formula & space group & theory & mean distance from the Cr site to its 6 nearest neighbours [Å] \\
\hline
monoclinic MgCr$_{2}$Cl$_{6}$ & C2/m & r2SCAN+rVV10 & 2.508 \\